First-principles data

When the conversion of adsorbed SiH₄ and adsorbed iodine into adsorbed SiH₃ and adsorbed HI on Si/Ti-terminated Ti₅Si₃(0001) is calculated with harmonic transition-state theory on r2SCAN+rVV10//rev-vdW-DF2 (remark: the same calculation in rev-vdW-DF2 missed its lab check on barriers; run without spin, with rev-vdW-DF2's change with spin added; the program warned about an electronic state; a much lower path may exist; the path's real top is probably higher; only an estimate, as no saddle converged), the common logarithm of the rate constant of the forward reaction in s⁻¹ per site, at 200 °C and unit coverages is -21.7, the common logarithm of the rate constant of the forward reaction in s⁻¹ per site, at 300 °C and unit coverages is -15.4, the common logarithm of the rate constant of the forward reaction in s⁻¹ per site, at 400 °C and unit coverages is -11.1 and the base-10 logarithm of the per-site reverse rate constant in s⁻¹ at 300 °C and unit coverages is 6.3. We ran HSE06 ΔSCF on r2SCAN+rVV10 geometries on an N atom (in C6H17HfN2O; bonded to 2 C and Hf) of the adsorbed product of the step O-Hf(NEtMe)3* + H2O → O-Hf(NEtMe)2(OH)* + HNEtMe (earlier: Hf(NEtMe)4 binds at O-H and loses NEtMe as HNEtMe) on hydroxylated m-ZrO₂(1̄11) at a bridging OH coverage of 4.5 nm⁻² (at a coverage of 0.75/nm²) (remark: its lab check passed, but had no case like this; the product may have lower forms) and found that its N 1s binding energy (referenced to the vacuum level of the adsorbate-free surface, calibrated to one measured line) is 402.27 eV. When the band of the bend of OH bonded to Si (mixed with the Si-O stretch of OH bonded to Si; motion of the slab's own bonds; the lower in wavenumber of 2 such; 2 modes per cell) at the reacting site after the step O-SiMe3* + AlCl3 → O-AlCl2* + SiMe3Cl (earlier: SiMe3(NMe2) binds at O-H and loses NMe2 as HNMe2) on α-cristobalite SiO₂(101) surface with 4.9 single silanol groups per nm² (slab model with a cell area of 1.6 nm²) is calculated with rev-vdW-DF2 (remark: not checked against measurements; the product may have lower forms), the surface-normal component of the infrared intensity per cell is 11 km/mol. We ran r2SCAN+rVV10 on an unsupported (101̄0) nanosheet of 6 cation layers taken from the wurtzite polymorph of ZnO (P6_3mc) (2×1 cell, bare, In–N codoped (1 In for Zn, 1 N for O) per 34 Å² cell, dopants in the outermost cation layer) (remark: not checked against measurements; the k-mesh can miss a band edge) and found that its ionization energy (IE) on the side nearer the dopant atoms is 5.82 eV, its energy from the valence band maximum to the vacuum level at the far face is 5.90 eV, its electron affinity (E_vac − EC), near-dopant face is 4.76 eV, its E_vac − E_CBM at the far surface is 4.84 eV and its calculated bandgap energy (counting any surface states) is 1.06 eV. When Ru in Fm3̄m (compression ∥ [111], all other σij = 0) is calculated with RPBE, the true compressive stress at 0.8% compression is 4.46 GPa, the true compressive stress at 2% compression is 11.6 GPa and the true compressive stress at 4% compression is 25.0 GPa. When the removal of one surface atom as SiCl(g) on clean adatom/rest-atom reconstructed Si(111)-(2×2) after uptake of 2.0 HCl/nm² (in-plane supercell area: 1.53 nm2) is calculated with r2SCAN+rVV10 (remark: not checked against measurements; a rebuilt layer, which a real surface needn't reach; an upper bound), the lowest removal energy found among the sites, with any ligands supplied by the surface is 4.66 eV. We ran GGA-PBEsol on polar orthorhombic (Pca21) Hf0.5Zr0.5O2 with Ti on 12.5% of the cation sites ((111) film at +2% biaxial strain, one quasi-random Hf14Zr14Ti4O64 cell, uniform polarization reversal with the polar and spacer layers swapping roles) (remark: the same calculation in r2SCAN+rVV10 missed its lab check; real films switch at far lower fields) and found that its intrinsic coercive field from max. dE/dP along the path, forward switching is 9.3 MV/cm and its intrinsic coercive field from the maximum slope of the switching path, backward is 8.9 MV/cm. When a Ru atom (bonded to 8 C, and to 3 Co of the surface) of intact adsorbed (benzene)(1,3-cyclohexadiene)ruthenium on bare Co(0001) (coverage 1.19 per nm²) is calculated with RPBE ΔSCF on r2SCAN+rVV10 geometries (remark: its lab check passed, but had no case like this; partly dissociated, with a bond stretched by over 18%; its calibration, in a metal, may not carry over; less sure for a transition metal in a compound), the Ru 3d5/2 core-level binding energy (CLBE, Fermi-level reference, aligned to one measured peak) is 279.90 eV. When a Ga atom (bonded to 5 O; 2.94 Å from the defect) at an O vacancy holding two H (charge 0; as two H on metals; the missing O was bonded to 3 Ga; nearest metals Ga at 1.9 Å, Ga at 2.2 Å, Ga at 2.6 Å, Ga at 2.7 Å and Ga at 2.9 Å) in amorphous Ga2O3 is calculated with LAK on r2SCAN geometries (remark: such values missed their lab check; a learned potential made the glass), the ⁷¹Ga quadrupolar coupling constant C_Q is 16.4 MHz. When an O atom (neighbours Ga at 1.91 Å (which has 4 O), Ga at 1.97 Å (4 O), Ga at 2.09 Å (5 O), Zn at 2.25 Å (4 O); 2.0 Å from the defect) at an O vacancy (charge +2; the missing O was bonded to 2 Ga and 1 Zn; nearest metals Zn at 1.9 Å, Ga at 1.9 Å, Ga at 3.0 Å, Zn at 3.3 Å and Ga at 3.5 Å) in amorphous oxide of Ga and Zn in the atomic ratio 2:1 is calculated with LAK on r2SCAN geometries (remark: such values missed their lab check; a learned potential made the glass), the C_Q(¹⁷O) is -2.98 MHz and the quadrupole asymmetry parameter η is 0.28. We ran DD-r2SCAN on the Ga_Mg–Li_Mg center in Mg1 O1 in Fm3̄m (energetically preferred configuration in each charge state) (remark: the supercell may bias an open shell's anisotropy; not checked against measurements) and found that its min. slope of formation energy vs. (001) biaxial tensile strain across orientational variants of the defect, q = +1, EF = VBM is -3 meV/%, its biaxial strain coefficient of the defect formation energy ((001) plane, tensile positive), highest value over all orientations, charge state +1, Fermi energy at the valence-band edge is 21 meV/%, its dE_f/dε for uniaxial stress ∥ [110] (ε > 0 in tension, q = +1, EF = E_VBM, min. over orientations) is -3 meV/% and its upper limit over orientations of the formation energy vs. tensile strain slope, uniaxial stress along [110], charge +1, Fermi energy at the valence band edge is 12 meV/%. When Sc on Si's site in Si2N2O in Cmc21 (net spin 1 μB at charge 0 and 0 μB at charge -1) is calculated with HISS (remark: such values missed their lab check), the Eem for electron capture at q = 0 (vertical, if radiative) is 4.81 eV, the vertical defect-to-conduction-band transition energy, initial charge -1 is 7.21 eV, the vertical emission energy for recombination of a valence band hole with the defect in charge state -1 is 0.22 eV and the Franck-Condon photoionization energy for hole release from charge 0 is 2.62 eV. We ran HSE06 ΔSCF on r2SCAN geometries on an O atom (neighbours Ga at 1.79 Å (which has 4 O), In at 2.11 Å (5 O), In at 2.12 Å (6 O)) in amorphous oxide of In and Ga in the atomic ratio 1:1 (defect-free quenched configuration #5) (remark: not checked against measurements; a learned potential made the glass) and found that its oxygen 1s core-level binding energy minus its mean value in the film without defects is -0.13 eV. When a Pb_In center in Ga1 In1 O4 Zn1 in R3m (ordered structure, charge state +1, phonon-carrier scattering neglected, defect concentration 1×10²⁰ cm⁻³, directionally averaged) is calculated with PBEsol (partly with r2SCAN force constants) + T-matrix and Boltzmann transport (remark: the same calculation in r2SCAN missed its lab check on dopants that give free carriers; the defect's scattering is probably a little low; the real, disordered material conducts heat much less well), the lattice thermal conductivity at room temperature with defect scattering from force-constant changes only is 22.2 W m⁻¹ K⁻¹. When the reaction Cu(dmap)2(g) + 2 Al(C2H5)3(g) → Cu(s) + 2 Al(C2H5)2(dmap)(g) + 2 C2H4(g) + H2(g) (dmap: 1-dimethylamino-2-propoxide) is calculated with optB88-vdW//rev-vdW-DF2 (remark: this method missed its lab check, putting depositions too far uphill), the electronic reaction energy ΔEr is -3.13 eV, the Gibbs reaction energy at 200 °C, all gases at 1 bar each is -4.31 eV, the Gibbs reaction energy at 300 °C, all gases at 1 bar each is -4.51 eV and the Gibbs reaction energy at 400 °C, all gases at 1 bar each is -4.71 eV. When a freestanding (111)-oriented nonpolar Pbcn Hf₀.₅Zr₀.₅O₂ thin film with a thickness of 8 cation layers (Miller indices referred to a 4.9 × 5.7 × 5.2 Å cell, alternating Hf and Zr planes, clean surface) is calculated with one-shot HSE06 on r2SCAN+rVV10 orbitals and geometries (remark: not checked against measurements; it may have no barrier to the lower form; only metastable; the k-mesh can miss a band edge), the bulk-based electron affinity of the surface with the higher vacuum level is 2.23 eV and the EA (bulk band edge, lower-vacuum-level surface) is 1.98 eV.